Computed values

BaRh₃Sn₂ (space group P6/mmm)
functional: MS0
remark: doubtful: it includes the strain energy of another functional's geometry
enthalpy of formation: -0.60 eV atom⁻¹

Sc3Nb3Rh4In6 (space group Amm2)
functional: PBEsol
enthalpy of formation: -0.46 eV atom⁻¹

Ga₂Al₂AsSb₃ (space group C2)
functional: LAK
remark: doubtful: it includes the strain energy of another functional's geometry
enthalpy of formation: -0.30 eV atom⁻¹

Pt3SeS5 (space group R3)
functional: r²SCAN+D3(BJ)
enthalpy of formation: -0.49 eV atom⁻¹

Au₃RuF₇ (space group Imm2)
functional: HSE06
remark: doubtful: it includes the strain energy of another functional's geometry
enthalpy of formation: -1.03 eV atom⁻¹

FeCoNi₄Zn₂C₂ (space group I4/mmm)
functional: rev-vdW-DF2
remark: doubtful: it includes the strain energy of another functional's geometry
enthalpy of formation: -0.07 eV atom⁻¹

Ge₄SSe₂Te (space group I-4m2)
functional: PBEsol
enthalpy of formation: -0.16 eV atom⁻¹

V2GaC (space group R-3m)
functional: r²SCAN+SOC
remark: doubtful: it includes the strain energy of another functional's geometry
enthalpy of formation: -0.54 eV atom⁻¹